Calculated properties

Calculations on Al5GaN6 in P3m1, trigonal with AM05 yield a theoretical VBM–CBM gap of 3.58 eV.
With PBE+D3(BJ), we obtain for Sn2SeTe3 in P3m1, trigonal (in the Mo2SeTe3 lattice) an average nearest-neighbor distance of 2.924 Å and an average Sn-site bond length (6 nearest neighbors) of 2.954 Å.
With PBE+U, we obtain for Cu2MnV3O8 in P31c a largest on-site spin moment of 4.580 μ_B.
With r2SCAN+rVV10, we obtain for AlGaAsP in Pmm2 (+2.4% biaxial strain in the (010) plane, other dimensions held) a directionally averaged hole effective mass (harmonic mean) of 0.236 m₀, an energy relative to the unstrained structure of 15.00 meV atom⁻¹ and an average in-plane normal stress (+ tensile, − compressive) of 4.449 GPa.
Calculations on Co3NiTe4 in P2/m, monoclinic with MACE-MPA-0 (machine-learned potential) yield an isotropic shear modulus μ (Hill approximation) of 45.04 GPa, an aggregate Young's modulus Y (VRH) of 115.5 GPa, a Poisson's ratio ν_H in the Hill approximation of 0.282, a longitudinal wave velocity of the polycrystalline aggregate of 4.157 km s⁻¹, an isotropic aggregate V_S of 2.288 km s⁻¹ and a Debye temperature derived from elastic moduli of 289.7 K.
Calculations on MgPtAs2 in R3m, rhombohedral with DFT-PBE yield a density of states within about 0.2 eV of the Fermi energy of 0.589 states/eV per atom and an average Fermi velocity of 4.540 10⁵ m/s.
Calculations on CsYGa4H4 in P2/m, monoclinic with PET-OMat-S (machine-learned potential) yield an incompressibility of 37 GPa.
With PET-MAD-S 1.6 (machine-learned potential), we obtain for Hf2Au in I4/mmm, tetragonal ((001) in-plane biaxial strain of +1.5%, no out-of-plane cell relaxation) (remark: without LO-TO splitting) a highest optical phonon frequency at Γ of 150 cm^-1.